hydroxylated α-cristobalite SiO2(101) (single silanols, 4.9 OH/nm²), reaction O-Ta(NMe2)4* → O-TaH(NMe2)3* + MeN=CH2 (β-hydride elimination; following O-H* + Ta(NMe2)5 → O-Ta(NMe2)4* + HNMe2; the grafted Ta is bonded to one O of the surface), 1.63 nm² supercell / r2SCAN+rVV10 (remark: the saddle may be that of another motion) / TS bond length of the new Ta-H bond 1.81 Å / saddle-point distance R(C···H) of the bond broken in the reaction 2.29 Å / saddle-point distance R(Ta···N) of the bond broken in the reaction 2.58 Å